DFT results

Within r2SCAN, MgCu2F6 (Pnnm, No. 58) (calculated at 300 K) is found to have a median free path (heat carriers) of 22 nm, a median speed (heat carriers) of 2.5 km/s and a median lifetime (heat carriers) of 7.4 ps.

Within r2SCAN, Sm2SiO4Te (Pbcm, No. 57) (calculated at 600 K) is found to have a lattice thermal conductivity within one 100 nm grain (a) of 1.3 W/(m K), a lattice thermal conductivity within one 100 nm grain (b) of 1.6 W/(m K) and a lattice thermal conductivity within one 100 nm grain (c) of 1.1 W/(m K).